Computed values

1. silicon carbide (SiC) in R3m, (112̄0)-oriented surface, slab thickness = 6.2 Å: Tersoff (force field) surface formation energy 2.32 J/m2; vs observed: SiC (hexagonal, P63mc): mean surface energy 3 J/m²
2. CuAl2-type Ta2Ni in I4/mcm, (101) surface, 5.8 Å film: DFT (PBE) surface formation energy 2.71 J/m2